First-principles data

| compound | space group | system | method | result |
|---|---|---|---|---|
| Sc4TeSe | P21/m | substitutional Mo on the Sc site (Mo_Sc) (11-fold site), sublattice concentration 1/16 | r²SCAN | electronic density of states near the Fermi level (within about 0.4 eV) 0.856 states/eV per atom |
| titanium aluminum nitride (Ti2AlN) | R3m | - | r²SCAN+SOC | electronic density of states near the Fermi level (within about 0.4 eV) 0.429 states/eV per atom |
| manganese boride (Mn5B3) | Fmmm | neutral B vacancy (V_B) (10-fold site), 32-site supercell | r²SCAN | electronic density of states near the Fermi level (within about 0.4 eV) 0.499 states/eV per atom; DOS spin polarization near E_F 18.04 %; cell spin magnetic moment 35.96 μB; largest atomic spin magnetic moment 2.524 μB |
| HfRuNiZn intermetallic | Pmmm | - | HSE06 | electronic density of states near the Fermi level (within about 0.4 eV) 0.182 states/eV per atom; polycrystalline shear modulus in the Voigt-Reuss-Hill approximation 82.47 GPa; Hill-averaged Young's modulus 214.7 GPa; ν_VRH 0.302 |
| titanium molybdenum silicide (Ti3MoSi4) | Cmc21 | - | HISS | electronic density of states near the Fermi level (within about 0.4 eV) 0.427 states/eV per atom |
| Zr3Pt2AuAl3 intermetallic | P31m | neutral Au vacancy (V_Au), 54-site supercell | MGGAC | electronic density of states near the Fermi level (within about 0.4 eV) 0.521 states/eV per atom |
| MoAl5 intermetallic | C2/c | substitutional Si on the Mo site (Si_Mo), sublattice concentration 1/6 | r²SCAN | electronic density of states near the Fermi level (within about 0.4 eV) 0.329 states/eV per atom |
| zirconium titanium telluride (ZrTiTe4) | P2/m | substitutional vanadium on the Zr site, sublattice concentration 1/4 | HSE06 | electronic density of states near the Fermi level (within about 0.4 eV) 0.180 states/eV per atom; DOS spin polarization near E_F 4.13 %; cell spin magnetic moment 2.004 μB; largest atomic spin magnetic moment 2.056 μB |
| Y2CuGeBi | P63/mmc | - | r²SCAN+SOC | electronic density of states near the Fermi level (within about 0.4 eV) 0.245 states/eV per atom |
| SrPtNiGa2 intermetallic | P4/nmm | neutral Ga vacancy (V_Ga) (4-fold site), 30-site supercell | r²SCAN+SOC | electronic density of states near the Fermi level (within about 0.4 eV) 0.495 states/eV per atom |
| potassium zirconium niobium oxide (K3ZrNb2O9) | P-3m1 | substitutional Ta on the Nb site (Ta_Nb), sublattice concentration 1/6 | PBEsol | electronic density of states near the Fermi level (within about 0.4 eV) 0.391 states/eV per atom |
| Sn4Ge11Si | P3m1 | neutral Ge-on-Sn antisite (site 1 of 4), 48-atom cell | HSE06 | electronic density of states near the Fermi level (within about 0.4 eV) 0.082 states/eV per atom |